First-principles data

Compound  Symmetry  Theory  Result
CaPdAsO6  P312  DFT-r2SCAN  stiffness coefficient c11 252 GPa; stiffness coefficient c12 133 GPa; stiffness coefficient c13 72.0 GPa; stiffness coefficient c33 124 GPa; stiffness coefficient c44 51.2 GPa; stiffness coefficient c15 -16.7 GPa
CaN2F2  C2/m, monoclinic  r2SCAN+rVV10  hole density-of-states effective mass 26 m0; effective density of states in the valence band at 300 K 3.3e+21 per cm³; energy separation ΔE to the next valence band 0.09 eV
Tl3SmBi2S6  C2/m, monoclinic  r2SCAN+rVV10 shifted to the HSE06 gap  refractive index n_b at 589 nm 3.79; refractive index at 589 nm in a direction 50° from the a axis 3.80; refractive index (589 nm, 32° from c) 3.83
NiPt2  P-3m1, trigonal  DFT-r2SCAN  distance between the nearest nickel and platinum atoms 2.59 Å
EuHfSi2O7  C2  DFT-r2SCAN  density of states effective mass for electrons 0.31 m0; effective density of states in the conduction band at 300 K 4.4e+18 per cm³; spacing of the two lowest conduction bands in the spin channel of the CBM 0.41 eV; absolute energy difference between the majority- and minority-spin conduction band edges 0.19 eV; hole density-of-states effective mass 42 m0; effective density of states in the valence band at 300 K 6.9e+21 per cm³
KLiPbF6  P-31c, trigonal  r2SCAN shifted to the HSE06 gap  n(0) 1.46; high-frequency dielectric constant 2.12; n(589 nm) 1.47; long-wavelength refractive-index anisotropy 0.022; birefringence Δn at 589 nm 0.024; Abbe's number 47
TiV3N4  Pm-3m, cubic  DFT-r2SCAN  density of states at the Fermi level 0.49 per eV per atom
ErRhSn  P-62m  DFT-r2SCAN  formation energy from the elements -1.0 eV/atom